First-principles data

compound & case & method & remark & result \\
\hline
GeS$_2$ glass & one NH3 molecule, site of lowest insertion energy in one supercell, nearest atom of the unperturbed glass 2.07 Å from its center, tightest contact N–Ge 1.98 Å, thermal motion neglected & r²SCAN+rVV10 & a learned potential made the glass; bonds of the glass change & 7th highest harmonic normal-mode frequency of the gas species with the glass network fixed 870 cm^-1; 8th highest harmonic normal-mode frequency of the gas species with the glass network fixed 840 cm^-1; 9th highest harmonic normal-mode frequency of the gas species with the glass network fixed 430 cm^-1; 10th highest harmonic normal-mode frequency of the gas species with the glass network fixed 310 cm^-1; 11th highest harmonic normal-mode frequency of the gas species with the glass network fixed 260 cm^-1; 12th highest harmonic normal-mode frequency of the gas species with the glass network fixed 190 cm^-1 \\
InGaZnO$_4$ glass & one N2 molecule, site of lowest insertion energy in one supercell, nearest atom of the unperturbed glass 1.2 Å from its center, tightest contact N–O 2.57 Å, thermal motion neglected & r²SCAN+rVV10 & a learned potential made the glass; bonds of the glass change & highest harmonic frequency of the guest (host atoms fixed) 2380 cm^-1; rigid-host harmonic frequency ω of guest mode 2 (in descending order of frequency) 280 cm^-1; 3rd highest harmonic frequency of the guest (host atoms fixed) 260 cm^-1; 4th highest harmonic normal-mode frequency of the gas species with the glass network fixed 250 cm^-1; 5th highest harmonic normal-mode frequency of the gas species with the glass network fixed 240 cm^-1; 6th highest harmonic normal-mode frequency of the gas species with the glass network fixed 150 cm^-1 \\
Hf$_2$Si$_2$O$_5$N$_2$ glass & one H2O molecule, single-cell bottleneck, center-to-nearest-atom distance 1.18 Å in the pristine glass, closest approach 1.79 Å between H and O, evaluated at the transition state & r²SCAN+rVV10 & a learned potential made the glass; bonds of the glass change; for the intact gas, which may also react with the glass; the gas reacts beyond the saddle & 7th highest harmonic normal-mode frequency of the gas species with the glass network fixed 490 cm^-1; 8th highest harmonic normal-mode frequency of the gas species with the glass network fixed 410 cm^-1 \\
Ga$_2$O$_3$ glass & one N2 molecule, site of lowest insertion energy in one supercell, nearest atom of the unperturbed glass 2.56 Å from its center, tightest contact N–O 2.57 Å, thermal motion neglected & r²SCAN+rVV10 & a learned potential made the glass & highest harmonic frequency of the guest (host atoms fixed) 2470 cm^-1; rigid-host harmonic frequency ω of guest mode 2 (in descending order of frequency) 240 cm^-1; 3rd highest harmonic frequency of the guest (host atoms fixed) 190 cm^-1; 4th highest harmonic normal-mode frequency of the gas species with the glass network fixed 170 cm^-1; 5th highest harmonic normal-mode frequency of the gas species with the glass network fixed 130 cm^-1; 6th highest harmonic normal-mode frequency of the gas species with the glass network fixed 100 cm^-1 \\
amorphous SnO2 & one Ar atom, at one cell's bottleneck, in a ring of 5 Sn and 5 O atoms, centred 1.46 Å from the nearest atom of the undisturbed glass, closest contact Ar to O 2.46 Å, at the transition state & r²SCAN+rVV10 & a learned potential made the glass; bonds of the glass change & highest harmonic frequency of the guest (host atoms fixed) 320 cm^-1; rigid-host harmonic frequency ω of guest mode 2 (in descending order of frequency) 240 cm^-1 \\
TiSi$_2$O$_6$ glass & one Ne atom, at one cell's bottleneck, in a ring of 3 Ti, 3 Si and 6 O atoms, centred 2.17 Å from the nearest atom of the undisturbed glass, closest contact Ne to O 2.45 Å, at the transition state & r²SCAN+rVV10 & a learned potential made the glass & highest harmonic frequency of the guest (host atoms fixed) 250 cm^-1; rigid-host harmonic frequency ω of guest mode 2 (in descending order of frequency) 210 cm^-1 \\
GeSe glass & one Ar atom, single-cell bottleneck, center-to-nearest-atom distance 2.47 Å in the pristine glass, closest approach 3.08 Å between Ar and Se, evaluated at the transition state & r²SCAN+rVV10 & a learned potential made the glass; bonds of the glass change; what the saddle joins is unconfirmed; the barrier is only a lower bound for its path; a lower path may be missing & highest harmonic frequency of the guest (host atoms fixed) 190 cm^-1; rigid-host harmonic frequency ω of guest mode 2 (in descending order of frequency) 120 cm^-1 \\
Ta$_3$N$_5$ glass & one He atom, at one cell's bottleneck, in a ring of 4 Ta and 4 N atoms, centred 1.84 Å from the nearest atom of the undisturbed glass, closest contact He to N 2.04 Å, at the transition state & r²SCAN+rVV10 & a learned potential made the glass; bonds of the glass change & highest harmonic frequency of the guest (host atoms fixed) 830 cm^-1; rigid-host harmonic frequency ω of guest mode 2 (in descending order of frequency) 750 cm^-1 \\
SiO$_2$ (amorphous, low density) & one NO molecule, site of lowest insertion energy in one supercell, nearest atom of the unperturbed glass 3.03 Å from its center, tightest contact N–O 2.90 Å, thermal motion neglected & r²SCAN+rVV10 & the glass is a bond-switching model; the search can miss sites where the gas takes an electron or reacts & highest harmonic frequency of the guest (host atoms fixed) 1990 cm^-1; rigid-host harmonic frequency ω of guest mode 2 (in descending order of frequency) 130 cm^-1; 3rd highest harmonic frequency of the guest (host atoms fixed) 100 cm^-1; 4th highest harmonic normal-mode frequency of the gas species with the glass network fixed 80 cm^-1; 5th highest harmonic normal-mode frequency of the gas species with the glass network fixed 70 cm^-1; 6th highest harmonic normal-mode frequency of the gas species with the glass network fixed 40 cm^-1 \\